First-principles data

Crystal, Space group, Case, Functional, Remark, Result, observed
cubic ordered Mg₀.₇₅Cd₀.₂₅Se, #215, -, HSE06@PBE, -, calculated minimum direct band gap 2.792 eV, -
tetragonal Pt₂Cu₃Al₅, #123, +1.5% biaxial strain in the (001) plane, r2SCAN meta-GGA, doubtful, density of states within about 0.2 eV of the Fermi energy 0.287 states/eV per atom; energy relative to the unstrained structure 3.629 meV per atom, -
tetragonal LiLaV₂O₇, #119, +2% uniaxial strain along [110], r2SCAN meta-GGA, doubtful, reciprocal of the direction-averaged inverse hole effective mass 1.445 m0, -
trigonal Ti₄Al₂CN, #164, +0.75% biaxial strain in the (0001) plane, GGA-PBE, -, unit-cell edge length a 3.058 angstrom; length of lattice vector c 13.61 angstrom; crystallographic density D_x 4.089 g/cc; average nearest-neighbor distance 2.291 angstrom; shortest C–X distance (X in the first shell) 2.109 angstrom; d_max from C to its first coordination shell 2.109 angstrom, "unstrained Ti2AlC0.5N0.5 (alloy, 211 MAX phase, P63/mmc): density 4.2 g/cm³"
SnIn₂Te₄, -, atomically thin sheet, r2SCAN+SOC, -, calculated bandgap energy 0.0 eV, -
trigonal CrMo₇N₈, #156, -, GGA-PBE, -, volume per atom 10 A^3/atom, -
monoclinic tricadmium tellurate, -, -1% biaxial strain in the (001) plane, GGA-PBEsol, -, average electron effective mass 0.17 m0, -
trigonal W₃SnSSe₇, #156, "-2.4% biaxial strain in the (0001) plane, other dimensions held", DFT-LDA, -, density of states within about 0.4 eV of the Fermi energy 0.188 states/eV per atom, -